Q: What does ωB97M-V//ωB97X-D3(BJ) give for the gas-phase dissociative electron attachment e⁻ + AlH2(OH2) → AlH(OH2)⁻ (as loosely held pieces) + H (remark: not checked against measurements)?
A: The 0 K thermochemical threshold energy is 2.07 eV.

Task: estimate the LDA on r2SCAN+rVV10 geometries result for a short-circuited Pt(111)/wurtzite Al<sub>0.67</sub>Sc<sub>0.33</sub>N(0001)/Pt(111) capacitor (8 cation planes thick, ordered alloy with zigzag chains of the rarer cation, fcc Pt strained to fit the film, abrupt single-domain model, with 1/3 N removed and 1/3 O added for each outermost cation at its top interface) (remark: not checked against measurements).
Answer: up-minus-down polarization difference in n-type SBH, averaged over both electrodes -0.45 eV and ΔE (P<sub>up</sub> state minus P<sub>down</sub> state) -0.07 J/m^2

Q: What does ωB97M(2)//PBE0-D3(BJ) give for the gas-phase reaction Sb(vinyl)Cl2 → SbCl2 + vinyl (remark: not checked against measurements)?
A: The bond dissociation enthalpy (BDE) at 298 K is 283.0 kJ/mol.

Q: What does ωB97M-V//r2SCAN+rVV10 give for the reaction [C5H7O2]* + HfCp2Me2 → Me* + [C5H7O2]Hf(C5H5)2Me (HfCp2Me2 = bis(cyclopentadienyl)dimethylhafnium) at a full inhibitor layer of acetylacetone (enol) (bound by Hacac + NH2* → C5H7O2* + NH3; 3.4 per nm²) on amorphous Si3N4 with 4.3 NH2 and 4.3 NH per nm² (1.16 nm² cell) (remark: not checked against measurements; from a constrained structure, not a true saddle; its edge-sharing tetrahedra may be unusually reactive; one patch of a glass that a learned potential made; the slab has a lower form)?
A: The ΔE<sub>TS</sub> (vs. separated reactants) is 4.27 eV and the activation energy E<sub>a</sub> referenced to the adsorbed state is 5.13 eV.